the reaction Ru(acac)2(CO)2(g) + 2 O3(g) → Ru(s) + 12 CO(g) + 7 H2(g), acac: acetylacetonate
functional: optB88-vdW//rev-vdW-DF2
remark: this method missed its lab check, putting depositions too far uphill
ZPE-uncorrected reaction energy (electronic energies only): 0.76 eV
free energy change of the reaction at 200 °C, 1 bar of each gas: -12.33 eV
free energy change of the reaction at 300 °C, 1 bar of each gas: -14.63 eV
free energy change of the reaction at 400 °C, 1 bar of each gas: -16.92 eV

SiFN(CH$_3$)$_2$ on Si-terminated hexagonal MoSi$_2$(10$\bar{1}$1)
functional: optB88-vdW//rev-vdW-DF2
remark: the same calculation in rev-vdW-DF2 missed its lab check
formation energy, gas references CH$_4$, NH$_3$, SiH$_4$, HF and H$_2$: -1.17 eV

Ge, O$_{i}$–P$_{Ge}$ pair, at the measured lattice, charge +1
functional: DFT-r2SCAN
remark: such values missed their lab check; one k-point can split like atoms by about 0.3 eV
initial-state Ge 2p core-level binding energy shift relative to the pristine crystal for an atom 2.5 Å from the defect center: 0.43 eV
initial-state Ge 2p core-level binding energy shift relative to the pristine crystal for an atom 2.6 Å from the defect center: 0.46 eV
initial-state Ge 2p core-level binding energy shift relative to the pristine crystal for an atom 2.7 Å from the defect center: 0.45 eV
initial-state Ge 2p core-level binding energy shift relative to the pristine crystal for an atom 2.8 Å from the defect center: 0.48 eV
initial-state Ge 2p core-level binding energy shift relative to the pristine crystal for an atom 3.7 Å from the defect center: 0.30 eV
average initial-state Ge 2p core-level shift (CLS, binding-energy scale) from pristine bulk for 2 atoms in the shell 3.8 Å from the defect center, lower in value of the shell's 2 environments: 0.08 eV

Ti(C2H4)I3(ads) → TiI3(ads) + C2H4(ads) on γ-TiAl(110) with Al termination
functional: harmonic transition-state theory on RPBE//rev-vdW-DF2
remark: may include the slab's own magnetism
log10 of the forward rate coefficient in s⁻¹ at 200 °C: 8.8
log10 of the forward rate coefficient in s⁻¹ at 300 °C: 9.7
log10 of the forward rate coefficient in s⁻¹ at 400 °C: 10.3
base-10 logarithm of the per-site reverse rate constant in s⁻¹ at 300 °C and unit coverages: 13.1

SiHCl$_2$* dissociation into SiCl$_2$* and H* on the Si-terminated C49-TiSi$_2$(021) surface (a < c < b)
functional: rev-vdW-DF2
remark: not checked against measurements
ΔE$_{rxn}$ (species adsorbed separately): -0.21 eV

B-Ta$_2$O$_5$ (space group C2/c), Li$_{Ta}$ center
functional: DFT-HSE06
remark: this charge state isn't settled
shortest Li–O separation, defect charge -1: 1.93 Å
Li off-site displacement, q = -1: 0.39 Å
shortest Li–O separation, defect charge -4: 1.91 Å
Li off-site displacement, q = -4: 0.07 Å

monoclinic ordered Hf$_{0.5}$Zr$_{0.5}$O$_2$ (space group Pc), H$_{i}$–Si$_{Hf}$ pair, polar orthorhombic phase, Hf and Zr in alternate (001) planes, charge -1, C1 symmetry, local vibrational mode: the 5th highest of 6, mainly a stretch of O-Si
functional: DFT-r2SCAN
remark: its lab check passed, but had no case like this
²⁸Si→³⁰Si isotope shift of the harmonic frequency for the defect's Si atom: -7.3 cm^-1
Δω$_{harm}$ (¹⁶O → ¹⁸O at an O site 1.66 Å from the defect Si): -29.8 cm^-1

Ga-doped wurtzite AlN with Ga on 16.7% of cation sites, stress-free, one quasi-random Al40Ga8N48 cell, single domain
functional: DFT-PBEsol
remark: the same calculation in r2SCAN+rVV10 missed its lab check
d33: 5.1 pm/V
d31: -2.2 pm/V
d15: -3.3 pm/V
d33,f piezo coefficient of a clamped thin film (c-axis direction): 3.81 pm/V

wurtzite GaN with Zr on 18.8% of the cation sites and compensating vacancies on 6.25% of the cation sites, stress-free, one quasi-random Ga36Zr9N48 cell, single domain
functional: DFT (LDA)
remark: not checked against measurements
elastic constant C$_{11}$: 267 GPa
elastic constant C$_{12}$: 126 GPa
elastic constant C$_{13}$: 101 GPa
elastic constant C$_{33}$: 292 GPa
elastic constant C$_{44}$: 70 GPa

beta-Ga$_2$O$_3$ (space group C2/m), Co$_{Ga}$ center, octahedral Ga site, neutral, 1e20 defects/cm³, averaged over directions
functional: r2SCAN + T-matrix and Boltzmann transport
remark: this method missed its lab check; probably a little high, from the phonon mesh
phonon thermal conductivity degradation (T = 300 K): 3.9 %
defect-induced thermal resistivity at 300 K: 2.1 m K/kW

gas-phase dissociative ionization e⁻ + B(vinyl)Cl2 → B(vinyl)Cl⁺ + Cl + 2 e⁻
functional: r2SCAN-D4//ωB97X-D3(BJ)
remark: not checked against measurements
thermodynamic energy threshold E$_{thr}$ at 0 K: 11.86 eV

bond scission in adsorbed NCCN to give 2 CN* on Rh(211)
functional: harmonic transition-state theory on rev-vdW-DF2
remark: this method missed its lab check on barriers
log10 of the forward rate coefficient in s⁻¹ at 200 °C: 10.6
log10 of the forward rate coefficient in s⁻¹ at 300 °C: 11.0
log10 of the forward rate coefficient in s⁻¹ at 400 °C: 11.3
base-10 logarithm of the per-site reverse rate constant in s⁻¹ at 300 °C and unit coverages: -5.3

Cl atom loss on electron ionization of gaseous HfCl$_3$(NiPr$_2$) leaving a rearranged HfCl$_2$(NiPr$_2$)⁺ cation and 2 free electrons
functional: ωB97M-V//ωB97X-D3(BJ)
remark: not checked against measurements
thermodynamic energy threshold E$_{thr}$ at 0 K: 11.50 eV

clean W(100) surface, one impact of a neutral 25 eV He atom, incident along the normal, on a line that passes 1.36 Å from W at the top and 1.23 Å from W 1.5 Å below the top, slab at 0 K, at the moment of the greatest force on the projectile
functional: r2SCAN molecular dynamics
remark: the slab is thin for this impact; one trajectory, not a mean
projectile position along the inward surface normal, with the highest host atom as zero: 1.86 Å

gas-phase dissociation AlHEt⁺ → AlEt + H⁺
functional: ωB97M-V//ωB97X-D3(BJ)
remark: not checked against measurements
E$_{diss}$ at 0 K: 8.96 eV

elementary step Ni(cyclo[C(CHCH$_3$)CHCHCHCH])* → Ni* + cyclo[C(CHCH$_3$)CHCHCHCH]* over NiSi$_2$(111) with Si termination
functional: optB88-vdW//rev-vdW-DF2
remark: this method puts whole depositions too far uphill; a bond is so stretched that an adsorbate may be little more than its pieces
ΔE$_{rxn}$ (species adsorbed separately): 0.06 eV

gas-phase reaction Ir(dmap)3 + H2O → Ir(OH)(dmap)2 + Hdmap, dmap: 1-dimethylamino-2-propoxo
functional: transition-state theory on r2SCAN-D4//PBE0-D3(BJ)
remark: not checked against measurements; the saddle lies below the separated products; the barrier from the reactants' complex may be much higher
common logarithm of the pseudo-unimolecular rate constant in s⁻¹ at 200 °C with the co-reactant at 100 Pa: 3.3
common logarithm of the pseudo-unimolecular rate constant in s⁻¹ at 300 °C with the co-reactant at 100 Pa: 3.2
common logarithm of the pseudo-unimolecular rate constant in s⁻¹ at 400 °C with the co-reactant at 100 Pa: 3.1

clean Mo(110) surface, reaction MoCl5 → MoCl4* + Cl* at a full inhibitor layer of 2,2,6,6-tetramethyl-3,5-heptanedione (enol) (bound by Hthd → C11H19O2* + ½ H2; 1.3 per nm²), 1.54 nm² cell
functional: r2SCAN+rVV10
remark: not checked against measurements; other bonds change too
ΔE$_{rxn}$ (separated reactants → adsorbed products): -7.30 eV

the gas-phase dissociative electron attachment e⁻ + Si(O)MeF → Si(O)Me + F⁻
functional: ωB97M-V//ωB97X-D3(BJ)
remark: not checked against measurements
thermodynamic energy threshold E$_{thr}$ at 0 K: 3.10 eV

second transition state in the aqueous cleavage of the In-O bond of [In(OH)3-OSi(OH)3]⁻ (a cluster model of a silicate of In) by HF, 3 further explicit waters, etchant at 1 mol/L, a path on which the metal first binds the new group; at this point: 2 H transfers
functional: ωB97M-V/SMD//B3LYP-D4
Wiberg bond index (WBI) for the In-O bond to the departing group: 0.30
IAO-derived charge of the indium center: 1.59 e
partial charge on the leaving oxygen from intrinsic atomic orbital analysis: -1.01 e

gaseous Cu(NH2)2, name: diamidocopper
functional: binary-encounter-Bethe (BEB) theory on Hartree-Fock orbitals with an ωB97M-V threshold
remark: not checked against measurements; its ionization threshold is unsure; Hartree-Fock's electronic state may differ from DFT's
maximum total electron-impact ionization cross section: 8.38 Å²
electron energy E$_{max}$ at peak ionization cross section: 83 eV

bare TiN(100), bis(ethylcyclopentadienyl)ruthenium adsorbed on a full inhibitor layer of 3-hexyne (bound by hexyne → C6H9* + ½ H2; 2.8 per nm²), 1.78 nm² cell
functional: r2SCAN+rVV10
remark: its electronic state is in doubt
shortest distance from the molecule's Ru to an inhibitor's H: 2.93 Å
Δz of the precursor's Ru from the undisturbed layer's top heavy atom, positive above it: 1.8 Å
Bader charge of the adsorbate: 0.01 e

bare Cu(111) against SiOCH (modelled by methylated amorphous SiO$_2$ with 2.8 Si-CH$_3$ and 1.4 OH per nm²), initial uptake of bis(ethylcyclopentadienyl)ruthenium after the inhibitor hexamethyldisilazane (100 Pa; a full layer wherever it stays), precursor at 10 Pa
functional: transition-state theory on r2SCAN+rVV10 (no better than guessing on published processes)
remark: this method missed its lab check on sticking probabilities; first steps on ideal surfaces, not a film's selectivity; one patch of a glass that a learned potential made; the slab may have a lower form; this approach missed its lab check on selectivity; uptake on Cu(111) may be too high
log10[uptake rate on Cu(111) / uptake rate on SiOCH] at 250 °C: 21.1
log10[uptake rate on Cu(111) / uptake rate on SiOCH] at 350 °C: 17.1

amorphous mixed oxide of indium, gallium and zinc in the atomic proportions 10:1:1, O atom (bonded to 2 In and 2 Zn at 1.89 to 2.23 Å), defect-free, quenched sample 3
functional: HSE06 on r2SCAN geometries
remark: such values missed their lab check; a learned potential made the glass
C_Q(¹⁷O): -1.20 MHz